Q: What does r2SCAN give for Pt3AgZn4 (space group Pmmm, #47)?
A: The plasma frequency is 7.10 eV, the RMS Fermi velocity is 10.5 ×10⁵ m/s, the ρ·λ is 10.7 ×10⁻¹⁶ Ω m², the ωp,min is 5.93 eV, the largest principal plasma frequency is 7.98 eV and the resistivity × MFP along the best axis is 8.52 ×10⁻¹⁶ Ω m².

Q: What does r2SCAN give for ScZn2Ga3 (space group Cmmm)?
A: The plasma frequency is 6.51 eV, the RMS Fermi velocity is 9.51 ×10⁵ m/s, the ρ·λ is 11.7 ×10⁻¹⁶ Ω m², the ωp,min is 5.96 eV, the largest principal plasma frequency is 6.89 eV and the resistivity × MFP along the best axis is 10.7 ×10⁻¹⁶ Ω m².

Q: What does r2SCAN give for Sr3Zn3Al (space group C2/m, #12)?
A: The plasma frequency is 2.95 eV, the RMS Fermi velocity is 3.85 ×10⁵ m/s, the ρ·λ is 23.9 ×10⁻¹⁶ Ω m², the ωp,min is 1.78 eV, the largest principal plasma frequency is 3.74 eV and the resistivity × MFP along the best axis is 15.4 ×10⁻¹⁶ Ω m².

Task: estimate the r2SCAN result for Zr2FeZn (space group P4/mmm, #123).
Answer: plasma frequency 3.71 eV, RMS Fermi velocity 3.60 ×10⁵ m/s, ρ·λ 14.3 ×10⁻¹⁶ Ω m², ωp,min 3.51 eV, largest principal plasma frequency 3.81 eV and resistivity × MFP along the best axis 13.8 ×10⁻¹⁶ Ω m²

Task: estimate the r2SCAN result for BaPt2InSn (space group P2_1/m, #11).
Answer: plasma frequency 3.81 eV, RMS Fermi velocity 4.85 ×10⁵ m/s, ρ·λ 17.6 ×10⁻¹⁶ Ω m², ωp,min 3.14 eV, largest principal plasma frequency 4.57 eV and resistivity × MFP along the best axis 12.3 ×10⁻¹⁶ Ω m²

Task: estimate the r2SCAN result for MnCu6Ge2 (space group C2/m, #12).
Answer: plasma frequency 4.24 eV, RMS Fermi velocity 5.42 ×10⁵ m/s, ρ·λ 16.1 ×10⁻¹⁶ Ω m², ωp,min 3.77 eV, largest principal plasma frequency 4.76 eV and resistivity × MFP along the best axis 13.5 ×10⁻¹⁶ Ω m²

Task: estimate the r2SCAN result for Pd5Cu2Ag5 (space group C2/m, #12).
Answer: plasma frequency 5.74 eV, RMS Fermi velocity 7.80 ×10⁵ m/s, ρ·λ 12.2 ×10⁻¹⁶ Ω m², ωp,min 5.49 eV, largest principal plasma frequency 6.01 eV and resistivity × MFP along the best axis 11.4 ×10⁻¹⁶ Ω m²

Q: What does r2SCAN give for Cr2AlB2 (space group P4/mbm, #127)?
A: The plasma frequency is 3.43 eV, the RMS Fermi velocity is 3.13 ×10⁵ m/s, the ρ·λ is 13.8 ×10⁻¹⁶ Ω m², the ωp,min is 2.09 eV, the largest principal plasma frequency is 5.16 eV and the resistivity × MFP along the best axis is 6.46 ×10⁻¹⁶ Ω m².

Q: What does r2SCAN give for Sr8MgIn2 (space group Immm, #71)?
A: The plasma frequency is 1.87 eV, the RMS Fermi velocity is 3.43 ×10⁵ m/s, the ρ·λ is 52.4 ×10⁻¹⁶ Ω m², the ωp,min is 1.73 eV, the largest principal plasma frequency is 1.93 eV and the resistivity × MFP along the best axis is 49.6 ×10⁻¹⁶ Ω m².

Task: estimate the r2SCAN result for Sc7Ru2Se2 (space group Imm2).
Answer: plasma frequency 1.48 eV, RMS Fermi velocity 1.50 ×10⁵ m/s, ρ·λ 37.3 ×10⁻¹⁶ Ω m², ωp,min 1.26 eV, largest principal plasma frequency 1.66 eV and resistivity × MFP along the best axis 32.4 ×10⁻¹⁶ Ω m²

Q: What does r2SCAN give for Ni6GaB2 (space group Immm)?
A: The plasma frequency is 2.61 eV, the RMS Fermi velocity is 2.54 ×10⁵ m/s, the ρ·λ is 19.8 ×10⁻¹⁶ Ω m², the ωp,min is 2.25 eV, the largest principal plasma frequency is 2.79 eV and the resistivity × MFP along the best axis is 17.5 ×10⁻¹⁶ Ω m².

Task: estimate the r2SCAN result for BaCa2Au2 (space group Cmc2_1, #36).
Answer: plasma frequency 2.43 eV, RMS Fermi velocity 3.25 ×10⁵ m/s, ρ·λ 30.3 ×10⁻¹⁶ Ω m², ωp,min 2.14 eV, largest principal plasma frequency 2.66 eV and resistivity × MFP along the best axis 25.4 ×10⁻¹⁶ Ω m²